DFT results

| crystal | space group | theory | result | measured |
|---|---|---|---|---|
| InSbO4 | P21/c | r²SCAN+rVV10 | volumetric mass density 6.86 g/cm³; energy above the convex hull of competing phases -98 meV atom⁻¹; atomization energy per atom 4.60 eV/atom | InSbO4 (tetragonal, P42/mnm): density = 6.89 g/cm³ (calculated from lattice parameters) |
| Co$_2$FeSi | Cmcm, No. 63 | DFT-r2SCAN | volumetric mass density 7.60 g/cm³; energy above the convex hull of competing phases 48 meV atom⁻¹; atomization energy per atom 5.06 eV/atom; D(E$_F$) 0.24 per eV per atom | - |
| Na6Li6MgO7 | R-3 | r²SCAN+rVV10 | volumetric mass density 2.06 g/cm³; atomization energy per atom 3.50 eV/atom | - |
| Rb$_3$Rh$_3$Sn$_4$O$_{14}$ | P1, No. 1 | DFT-r2SCAN | volumetric mass density 5.26 g/cm³; atomization energy per atom 4.57 eV/atom | - |
| Cu$_3$Sn | P4/nmm, No. 129 | DFT-r2SCAN | volumetric mass density 8.26 g/cm³; atomization energy per atom 3.62 eV/atom; D(E$_F$) 0.379 per eV per atom | Cu3Sn (orthorhombic Cu3Ti type, Pmmn): density = 8.9 g/cm³ |
| CaMoO$_4$ | I4$_1$/amd, No. 141 | DFT-r2SCAN | volumetric mass density 3.72 g/cm³; energy above the convex hull of competing phases 43 meV atom⁻¹; atomization energy per atom 5.89 eV/atom | CaMoO4 (powellite, I41/a): density = 4.23 g/cm³ |
| Sr$_3$Nb$_6$Cl$_2$F$_{18}$ | P$\bar{3}$m1, No. 164 | DFT-r2SCAN | volumetric mass density 4.31 g/cm³; atomization energy per atom 5.35 eV/atom | - |
| InAsO$_4$ | P2$_1$/c, No. 14 | r²SCAN+rVV10 | volumetric mass density 5.70 g/cm³; energy above the convex hull of competing phases 51 meV atom⁻¹; atomization energy per atom 4.47 eV/atom | - |
| Bi7Se11 | R-3m | r²SCAN+rVV10 | volumetric mass density 7.41 g/cm³; atomization energy per atom 3.03 eV/atom; D(E$_F$) 0.224 per eV per atom | - |
| Se$_3$O$_4$ | R$\bar{3}$, No. 148 | DFT-r2SCAN | volumetric mass density 3.73 g/cm³; energy above the convex hull of competing phases 75 meV atom⁻¹; atomization energy per atom 3.24 eV/atom | - |
| RbMgBO$_3$ | P2$_1$/c, No. 14 | DFT-r2SCAN | volumetric mass density 3.11 g/cm³; energy above the convex hull of competing phases 29 meV atom⁻¹; atomization energy per atom 5.44 eV/atom | - |
| Ta2Bi2N | P-3m1 | DFT-r2SCAN | volumetric mass density 12.56 g/cm³; energy above the convex hull of competing phases 312 meV atom⁻¹; atomization energy per atom 5.36 eV/atom; D(E$_F$) 0.35 per eV per atom | - |